compound; space group; system; method; remark; result
ZrV2C; P63/mmc; -; PET-OMat-S (machine-learned potential); -; enthalpy of formation -0.3 eV atom⁻¹
Cs3FO4Te; P-43m; +3% biaxial strain in the (111) plane; r2SCAN+D4; -; "lowest optical phonon frequency at Γ (imaginary shown as negative) 27.70 cm^-1; average high-frequency dielectric constant 2.425; static refractive index n(0) averaged over directions 1.557; optical anisotropy Δn (ne − no) 0.002"
YRuIn5; P4/mmm; -; DFT-PBEsol; -; "near-Fermi-level density of states (DOS, window half-width ≈ 0.2 eV) 0.392 states/eV per atom; Voigt–Reuss–Hill shear modulus 41.80 GPa; polycrystalline Young's modulus (Hill) 107.2 GPa; C11 142.9 GPa; C12 40.36 GPa; C13 61.35 GPa"
BaCaS2; R-3m; -0.8% biaxial strain in the (0001) plane; WC; -; lowest optical phonon frequency at Γ (imaginary shown as negative) 111.5 cm^-1
Sr3VO4; P2/c; -; WC; -; largest atomic spin magnetic moment 2.153 Bohr magnetons
Rb2PdCl3Br; Amm2; -; hybrid DFT (HSE06); -; theoretical bandgap energy 3.1 eV
SeTe3Zn4; I-42m; -; hybrid DFT (HSE06); -; theoretical bandgap energy 2.1 eV
LiNi2IO6; R3; -; DFT-PBEsol; -; ΘD (elastic) 492.9 K
Hf2PdRu; Fm-3m; -; PET-OMat-S (machine-learned potential); -; volume per atom 18 Å³/atom
Nb6IrPd; I4/mmm; -; WC; -; near-Fermi-level density of states (DOS, window half-width ≈ 0.2 eV) 1.050 states/eV per atom
AlInGaBSb3As; Pm; -; DFT-PBEsol; -; volume per atom 26 Å³/atom
La2PdCu; Amm2; -; MS1; -; "near-Fermi-level density of states (DOS, window half-width ≈ 0.2 eV) 0.919 states/eV per atom; mean Fermi speed 3.525 10⁵ m/s"
CoAu5; Cmmm; -; DFT (r2SCAN); not the ground state; enthalpy of formation 0.1 eV atom⁻¹
Pb2SeTe; P4/nmm; +0.8% biaxial strain in the (001) plane; GFN1-xTB (tight binding); -; lowest optical phonon frequency at Γ (imaginary shown as negative) -96.33 cm^-1
CaTe3Y2; P-3m1; -; DFT (LDA); -; near-Fermi-level density of states (DOS, window half-width ≈ 0.2 eV) 0.406 states/eV per atom
MnS6V2; C2/m; -; rVV10+SOC; doubtful; "near-Fermi-level density of states (DOS, window half-width ≈ 0.2 eV) 0.398 states/eV per atom; largest atomic spin magnetic moment 1.780 Bohr magnetons; maximum absolute m_orb over all atomic sites 0.013 Bohr magnetons"
C4HfSn2Ti; P3m1; -; DFT (r2SCAN); -; ε(0) 17
MoTa2W2; I4mm; +3% uniaxial strain along [100], other dimensions held; SevenNet-l3i5 (machine-learned potential); without LO-TO splitting; highest optical phonon frequency at Γ 191 cm^-1
TaNb3As4O4; Cm; -; PBE0; -; volume per atom 20 Å³/atom
Ga2MgSSeTe2; P1; -; DFT (r2SCAN); -; hole eff. mass (directional harmonic avg.) 0.371 m_e
Al3Li2NiY3; P-62m; on the lattice of Y3NiZn2Al3; DFT (r2SCAN); -; "⟨dNN⟩ 2.707 Å; ⟨d⟩ from the Li site to its 9 NNs 2.920 Å"
AlGaZr; P4/nmm; -; r2SCAN-L; -; theoretical bandgap energy 0.0 eV
NbO4Tl; Pnc2; -; r2SCAN+D3(BJ)-ATM; without LO-TO splitting; highest optical phonon frequency at Γ 826 cm^-1
AsK2Mg2P; P21/m; 2 + 2 superlattice; LAK; -; electron effective mass m* 0.22 m_e